Simulation summary

r²SCAN predicts that Pd5AlP [P4/mmm] has a resistivity times mean free path along worst axis of 38.0 ×10⁻¹⁶ Ω m².
r²SCAN gives La3Ag2Ga4 [C2/m] a resistivity times mean free path along worst axis of 35.7 ×10⁻¹⁶ Ω m².
r²SCAN gives TaFeNiPt [Pmmm] a resistivity times mean free path along worst axis of 25.1 ×10⁻¹⁶ Ω m².
r²SCAN gives MnIrPtAl [I-4m2] a resistivity times mean free path along worst axis of 31.6 ×10⁻¹⁶ Ω m².